O10YZr4 [I4/m] ([110], [001] shear strain component = +1.5%) was studied in PET-OMat-S (machine-learned potential), where its strain energy equals 0.426 meV atom⁻¹ and its τ_shear equals 0.785 GPa.

PdScSn [P-62m] (ε_[0001] = +2%, uniaxial) was studied in PET-OMat-S (machine-learned potential), where its strain energy equals 1.884 meV atom⁻¹ and its uniaxial stress (tension positive) equals 1.445 GPa.

Cu3NiPt4 [P4/mmm] (ε_[100] = +1.5%, uniaxial) was studied in PET-OMat-S (machine-learned potential), where its strain energy equals 1.216 meV atom⁻¹ and its uniaxial stress (tension positive) equals 1.899 GPa.

Within rev-vdW-DF2, MoO3 [Cmcm] (-1.6% biaxial strain in the (100) plane) is found to have a strain energy of 4.497 meV atom⁻¹ and an average of the two in-plane principal stresses (tension taken as positive) of -3.157 GPa.

Al3Pt2 [P-3m1] ([0001], [1-100] shear strain component = +1.5%) was studied in CHGNet 0.3.0 (machine-learned potential), where its strain energy equals 0.263 meV atom⁻¹ and its τ_shear equals 0.275 GPa.

S9Sb8 [R-3m] (ε_[1-100] = -1.6%, uniaxial) was studied in SevenNet-l3i5+D3(BJ) (machine-learned potential), where its strain energy equals 0.765 meV atom⁻¹ and its uniaxial stress (tension positive) equals -0.620 GPa.

Within rev-vdW-DF2, AlGa3Te3Se [Cm] (+1% biaxial strain in the (001) plane, other dimensions held) is found to have a strain energy of 1.453 meV atom⁻¹ and an average of the two in-plane principal stresses (tension taken as positive) of 0.883 GPa.

Cd2SSe [R-3m] (+3% shear strain between [1-100] and [11-20]) was studied in r2SCAN, where its strain energy equals 2.219 meV atom⁻¹ and its τ_shear equals 1.068 GPa.

B2V3 [P4/mbm] (+1.6% biaxial strain in (001), no Poisson relaxation) was studied in SevenNet-l3i5 (machine-learned potential), where its strain energy equals 9.348 meV atom⁻¹ and its average of the two in-plane principal stresses (tension taken as positive) equals 9.150 GPa.

CoFe3Ni4Pt4 [Pmm2] ([001], [100] shear strain component = +5.4%) was studied in EAM (force field), where its strain energy equals 10.27 meV atom⁻¹ and its τ_shear equals 5.112 GPa.

Within MACE-MPA-0 (machine-learned potential), La2Ni2Au [Cmmm] (-0.8% biaxial strain in the (001) plane) is found to have a strain energy of 0.876 meV atom⁻¹ and an average of the two in-plane principal stresses (tension taken as positive) of -0.811 GPa.

BaSrTi2O6 [P4mm] (+1.6% biaxial strain in the (001) plane, other dimensions held) was studied in r2SCAN, where its strain energy equals 7.685 meV atom⁻¹ and its average of the two in-plane principal stresses (tension taken as positive) equals 6.391 GPa.

Within PET-OMAD-S (machine-learned potential), BCuSSe [Cc] (under biaxial strain of +0.8% in the (100) plane) is found to have a strain energy of 1.306 meV atom⁻¹ and an average of the two in-plane principal stresses (tension taken as positive) of 1.755 GPa.

Within r2SCAN, MgPbSnTe3 [Imm2] (under biaxial strain of +1% in the (100) plane) is found to have a strain energy of 1.571 meV atom⁻¹ and an average of the two in-plane principal stresses (tension taken as positive) of 0.805 GPa.

Y6ScInN8 [P2/m] (-1.5% biaxial strain in the (100) plane) was studied in PBEsol, where its strain energy equals 7.494 meV atom⁻¹ and its average of the two in-plane principal stresses (tension taken as positive) equals -5.874 GPa.

CuLaPb [P6_3mc] (under biaxial strain of +0.75% in the (10-10) plane) was studied in PET-OMAD-S (machine-learned potential), where its strain energy equals 0.776 meV atom⁻¹ and its average of the two in-plane principal stresses (tension taken as positive) equals 0.691 GPa.